Computed values

Formula & Symmetry & Theory & Result \\
\hline
MgAs$_2$Br$_2$ & R$\bar{3}$m, no. 166 & r2SCAN with the gap of HSE06, with independent particles & k$_{film}$(193 nm) 1.16; n$_{film}$(193 nm) 1.87 \\
WAlB & Cmcm & r2SCAN, with independent particles & k$_{film}$(193 nm) 2.83; n$_{film}$(193 nm) 2.20; thickness giving an optical density (OD) of 3 at a wavelength of 193 nm 37 nm \\
Zn$_4$BiSb$_7$O$_{16}$ & P1, no. 1 & r2SCAN+rVV10 with the gap of HSE06, with independent particles & k$_{film}$(193 nm) 1.21; n$_{film}$(193 nm) 2.01 \\
zinc blende MnTe & - & r2SCAN+rVV10 with the gap of HSE06, with independent particles & k$_{film}$(193 nm) 1.40; n$_{film}$(193 nm) 2.42 \\